First-principles data

compound  symmetry  system  method  result
LiSeAsS  Cm  -  optPBE-vdW  energy of formation -0.68 eV/atom
MnIn₂SnO₆  R3  +1.5% (101̄0) biaxial strain  HSE06 hybrid DFT  largest spin moment on one atom 4.587 μB
MnPt₂Co₃  C2/m  ε_[010] = +1.5%, uniaxial  GGA-PBEsol  lattice constant a 8.195 Å; lattice constant b 3.721 Å; lattice constant c 5.169 Å; density 13.84 g/cm³; mean distance to the nearest neighbour 2.564 Å; shortest distance from Mn to its first shell of neighbours 2.564 Å
InRu₂P  Cmcm  -  DFT-LDA  density of states within about 0.2 eV of the Fermi level 0.519 states/eV per atom
In₆P₄SbAs  C222  -  HLE16  calculated smallest direct gap 0.523 eV
RuB  P6̄m2  at 4.5 gigapascals  HSE06 hybrid DFT  density of states within about 0.2 eV of the Fermi level 0.185 states/eV per atom; mean Fermi velocity 9.647 10⁵ m/s
Cu₂CdSnTe₄  I4̄2m  ε_[100] = +1.5%, uniaxial  MACE-MPA-0 (machine-learned potential)  volume 31.3 Å³/atom
Mg₂Zn₂SeTe₃  P3m1  -  SevenNet-0+D3(BJ) (machine-learned potential)  energy of formation -0.69 eV/atom